Calculated properties

columbite-type tin dioxide, substitutional molybdenum on the tin site (MoSn), 1 in 8 by BEEF-vdW => total magnetization of the cell 1.926 μB, max. atomic spin moment ms 1.529 μB
KNa2Sb (space group Fm-3m), (110) surface, 13.6 Å film by r2SCAN => surface energy 0.4 J m-2
Cu₂Ga₂S₃Te (space group C2), substitutional arsenic on the sulfur site (AsS) (site 1 of 2), 1 in 12 by DSH => calculated HOMO-LUMO energy gap ΔEHL 0.000 eV, max. atomic spin moment ms 0.253 μB
rock-salt yttrium nitride (space group Fm3̄m), substitutional chlorine on the nitrogen site (ClN), 1 in 16 by r2SCAN => calculated widest band gap in the vicinity of the Fermi level 0.525 eV, calculated HOMO-LUMO energy gap ΔEHL 0.000 eV [measured: undoped YN (Fm-3m): band gap 1.5 eV]
TiV₂ (space group Fd3̄m), neutral titanium vacancy (Vac_Ti), 24-atom cell, Ti-rich by PET-MAD-S 1.6 (machine-learned potential) => E_f 4.0 eV
ZrTiSe₂Te₂, neutral selenium vacancy (VSe) in a sheet, 36-atom cell by LDA => calculated HOMO-LUMO energy gap ΔEHL 0.000 eV
Ga₄AlN₃P₂ (space group C2), substitutional zinc on the gallium site (ZnGa) (4-fold site), 1 in 12 by r2SCAN0 => calculated widest band gap in the vicinity of the Fermi level 1.659 eV, calculated HOMO-LUMO energy gap ΔEHL 1.491 eV, total magnetization of the cell 1 μB, max. atomic spin moment ms 0.312 μB
SrAgVO₄ (space group P2₁/m) by PBEsol => a-axis length 5.675 Å, lattice parameter b 6.157 Å, unit-cell parameter c 6.603 Å
Ti6In2N (space group Fm-3m), (111) surface, 14.3 Å film by r2SCAN+SOC => workfunction 4.5 eV
Zr₃AuC (space group Cmcm) by PBEsol (remark: without LO-TO splitting) => highest-frequency Γ mode without LO–TO splitting 558 1/cm
SnSi₅C₆ (space group Pmm2) by HSEsol => calculated widest band gap in the vicinity of the Fermi level 1.593 eV, calculated HOMO-LUMO energy gap ΔEHL 1.593 eV
KHgTlTe (space group F4̄3m), (110) surface, 5.7 Å film by PBEsol (remark: doubtful: the cells may differ in a second way, such as a distortion that only some of them made, so their differences needn't come from the stated change) => conduction band minimum below the vacuum level 2.6 eV
θ-tantalum nitride (space group P6̄m2), substitutional chromium on the tantalum site (CrTa), 1 in 18 by HSE06 (remark: doubtful: the cell isn't fully relaxed) => electronic density of states near the Fermi level (within about 0.4 eV) 0.077 states/eV per atom
Ni₅Ge₃ (space group P6₃/mcm), neutral nickel vacancy (VNi) (8-fold site), 32-atom cell by PBEsol => electronic density of states near the Fermi level (within about 0.4 eV) 0.423 states/eV per atom
CuGeP₂, (110) slab, about 8 Å thick (on the ordered crystal's own axes), with As for the outermost P by PBEsol => calculated Eg 0.0 eV
PtAlO₄ (space group I4₁md), neutral aluminum vacancy (VAl), 24-atom cell by r2SCAN => mean radial displacement of the defect's first coordination shell (positive outward) 0.099 Å, displacement d_max of the most displaced host atom 0.215 Å